Computed values

| compound | symmetry | functional | result |
|---|---|---|---|
| Y₃Os₄Ge₁₃ | Pm3̄n, cubic | r²SCAN | mean Bader charge (Y) 1.77 e; mean Bader charge (Os) -1.04 e; mean Bader charge (Ge) -0.09 e |
| Sc₂Zn₃Sn₃ | Pmmm, orthorhombic | r²SCAN | mean Bader charge (Sc) 1.41 e; mean Bader charge (Zn) -0.29 e; mean Bader charge (Sn) -0.65 e |
| CeNiGa2 | Cmmm | r²SCAN | mean Bader charge (Ce) 1.47 e; mean Bader charge (Ni) -0.66 e; mean Bader charge (Ga) -0.40 e |
| MgAgZn | P6̄m2, hexagonal | r²SCAN | mean Bader charge (Mg) 1.56 e; mean Bader charge (Ag) -1.08 e; mean Bader charge (Zn) -0.48 e |